Calculated properties

r²SCAN predicts that Sr₂HgGe (Fm3̄m) has a volume per atom of 30 Å3/atom.
LDA gives Sr₁₅LaBi₁₂Br₄ (Im3̄m) a volume per atom of 35 Å3/atom.
r2SCAN+rVV10 gives PbGeTeSe (R3m) a volume per atom of 28 Å3/atom.
r2SCAN+rVV10 predicts that PbRe2O6 (R-3m) has a volume per atom of 13 Å3/atom.
r²SCAN gives RaAu₂SnS₄ (I222) a volume per atom of 28 Å3/atom.
r2SCAN+U predicts that HfVO3 (Pna21) has a volume per atom of 11 Å3/atom.
r²SCAN gives Mn₂Al₁₅C₈ (P2/c) a volume per atom of 13 Å3/atom.
HSE06 predicts that Lu₂Sn₂O₇ (Imma) has a volume per atom of 13 Å3/atom.
r2SCAN+U gives W₃O₅NH (P31m) a volume per atom of 12 Å3/atom.
r²SCAN predicts that Co2MnGe (Fm-3m) has a volume per atom of 11 Å3/atom.
r²SCAN predicts that LaLuTi₂O₅S₂ (I4mm) has a volume per atom of 15 Å3/atom.
r2SCAN+rVV10 gives AcTa₂O₆ (Pmma) a volume per atom of 14 Å3/atom.